First-principles data

We ran r2SCAN+rVV10 on a single tungsten adatom on tungsten (110) with germanium on a quarter of the top-layer lattice sites (remark: the added element's arrangement is assumed) and found that its energy change on exchange with a surface atom is -2.653 eV. When Ru on Cu(100)-supported pseudomorphic bilayer Co (one adatom) is calculated with DFT (PBEsol) (remark: the added element's arrangement is assumed), the energy change on exchange with a surface atom is -0.266 eV. When Ru/Co(10$\bar{1}$0) (single adatom) is calculated with RPBE, the energy change on exchange with a surface atom is -0.082 eV. We ran r2SCAN+rVV10 on a single Cu adatom on Mo(110) with Ga in a quarter of its top layer (remark: the added element's arrangement is assumed) and found that its energy change on exchange with a surface atom is 0.170 eV. We ran DFT (PBEsol) on one Rh ad-atom on Rh(111) covered by 1.0 ML of pseudomorphic Cu (remark: the added element's arrangement is assumed) and found that its energy change on exchange with a surface atom is -1.223 eV. We ran r2SCAN+rVV10 on Ru/Mg(0001) (single adatom) (remark: the adatom is metastable, as it's lower once it enters or rearranges the surface; functionals disagree on its spin) and found that its energy change on exchange with a surface atom is -2.649 eV. When a single ruthenium adatom on ruthenium (0001) with magnesium on a quarter of the top-layer lattice sites is calculated with DFT (PBEsol) (remark: the added element's arrangement is assumed), the energy change on exchange with a surface atom is -1.277 eV. When Rh/Ta(100) (single adatom) is calculated with r2SCAN+rVV10, the energy change on exchange with a surface atom is 1.620 eV. When Pt/Ni(110) (single adatom) is calculated with RPBE, the energy change on exchange with a surface atom is 0.024 eV. When a single Cu adatom on Pd(110) is calculated with DFT (PBEsol), the energy change on exchange with a surface atom is 0.028 eV.